Compound	Symmetry	Case	Functional	Remark	Result
tetragonal Mg2SnSiN4	I-4, No. 82	uniaxially strained by +1.6% along [001], zero transverse strain	HSE06@PBE	-	computed Eg (direct) 3.389 eV
CrB-type CuZr	-	-	revPBE	-	cell volume per atom 18 Å³ per atom
tetragonal Hg5Se4Te	I-4m2, No. 119	-	HSE06	-	computed bandgap 0.0 eV
tetragonal YSc2AlN4 (yttrium scandium aluminum nitride)	I4/mmm, No. 139	under uniaxial strain of +2% in the [100] direction	PBEsol	doubtful: the gap is so narrow that the bands may be inverted	hole eff. mass (directional harmonic avg.) 0.380 m₀
molybdenum trisulfide (MoS3)	-	2D sheet	HSE06	-	computed Eg (direct) 1.461 eV
NiCrO4	Pnma	-	PBEsol	doubtful	magnetic moment per atom 0.3 μ_B/atom
trigonal Hg6S5Te	P3m1, No. 156	-	revPBE	-	ΔEf -0.3 eV atom⁻¹
A15 Ta3Au	Pm-3n	+0.75% biaxial strain in the (001) plane	EAM (force field)	-	total energy per atom referenced to zero strain 2.029 meV atom⁻¹; ⟨σ∥⟩ (tension positive) 2.272 GPa
orthorhombic GeSiO4	Cmmm, No. 65	under uniaxial strain of -2% in the [100] direction	mBJ	-	computed Eg (direct) 4.888 eV
rock salt sodium iodide	-	-	MS2	-	hole eff. mass (directional harmonic avg.) 0.846 m₀
rhombohedral InSbSe2Te	R3m, No. 160	(0001) plane strained biaxially by -1%	HSE06@PBE	doubtful: the step to a band edge, which was taken from another method's bands, may not hold here	computed bandgap 0.3 eV
Mo4Se7S	-	2D sheet, under an in-plane biaxial strain of +2%	PBE	-	electron band mass 0.48 m₀
trigonal Li2AuCl3 (lithium gold chloride)	P-3m1, No. 164	-	PBE	-	cell volume per atom 19 Å³ per atom
trigonal TaVN2 (tantalum vanadium nitride)	P3m1, No. 156	-	WC	-	density of states within about 0.4 eV of the Fermi energy 0.558 states/eV per atom
orthorhombic Cr2BiBr2I	Pmm2, No. 25	-	LDA	-	cell volume per atom 26 Å³ per atom
rhombohedral Pt3Pb2TeS	R3m, No. 160	under uniaxial strain of -1% in the [0001] direction	PET-OMAD-S (machine-learned potential)	doubtful: it relaxed to a cell whose proportions differ from the given one's by over 8%	cell volume per atom 22 Å³ per atom
rock-salt SrO	Fm-3m	-2% uniaxial strain along [001]	rigid-ion Morse (force field)	-	total energy per atom referenced to zero strain 3.809 meV atom⁻¹; uniaxial tensile stress (negative in compression) -3.729 GPa
rhombohedral GeSi3	R3m, No. 160	pressurized to 1.5 GPa	GW (G0W0@PBE)	-	computed bandgap 1.0 eV
rhombohedral Ba4HfO6 (barium hafnium oxide)	R-3c, No. 167	+1% equibiaxial strain in (0001), other strain components zero	PBE0@PBE	-	computed Eg (direct) 5.346 eV
monoclinic KLiH2O2	Pm, No. 6	-	SevenNet-l3i5 (machine-learned potential)	-	cell volume per atom 13 Å³ per atom
trigonal MgZnSe2 (magnesium zinc selenide)	P3m1, No. 156	(0001) plane strained biaxially by +1.6%	PBEsol	-	total energy per atom referenced to zero strain 3.174 meV atom⁻¹; ⟨σ∥⟩ (tension positive) 1.473 GPa
Mn3Ni2AgP3	Amm2	-1.6% biaxial strain in the (001) plane	RPBE	-	computed bandgap 0.0 eV
cubic Hf-Ga-Pb compound Hf6GaPb	Pm-3, No. 200	-	LDA (VWN)	-	computed bandgap 0.0 eV
tetragonal LaYAl2O6 (lanthanum yttrium aluminum oxide)	P4/mmm, No. 123	-	MACE-MPA-0+D3(BJ) (machine-learned potential)	without LO-TO splitting	top zone-centre optical mode 765 cm^-1
hexagonal Pd6AlBBi	P-6, No. 174	-	r2SCAN	-	cell volume per atom 15 Å³ per atom
monoclinic Ni-Au-Cu-Sn compound Ni3AuCu2Sn2	Pm, No. 6	(001) plane strained biaxially by -1.2%	PET-OMat-S (machine-learned potential)	-	total energy per atom referenced to zero strain 1.757 meV atom⁻¹; ⟨σ∥⟩ (tension positive) -1.216 GPa
InGaO3 II	-	-	r2SCAN	-	hole eff. mass (directional harmonic avg.) 1.610 m₀
tetragonal perovskite lead titanate	-	under uniaxial strain of +3% in the [100] direction	WC	-	computed Eg (direct) 2.716 eV
ilmenite-type MgSnO3	R-3	-	LDA	-	incompressibility 164 GPa
trigonal Fe-Co compound FeCo2	P-3m1, No. 164	-	rVV10	-	cell volume per atom 11 Å³ per atom
tetragonal In3GaSe4 (indium gallium selenide)	I-42m, No. 121	-	r2SCAN	-	ΔEf -0.6 eV atom⁻¹
tetragonal Cu2PbPAs	P4mm, No. 99	-	PBE	-	density of states within about 0.2 eV of the Fermi energy 0.369 states/eV per atom